DFT results

1. an O vacancy near the interface of amorphous Al2O3 on bixbyite In2O3(001), 4.0 Å into the amorphous Al2O3 from interface 1, at a site bonded to 3 Al: r2SCAN (remark: one site in one model; one charge is only metastable; includes a wider rearrangement of the stack; not converged with the cell's size; a lower structure may be missing; the same calculation in HSE06 missed its lab check) EV-referenced ε(+2/+1) of bixbyite In2O3 3.31 eV, EV-referenced ε(+2/0) of bixbyite In2O3 2.85 eV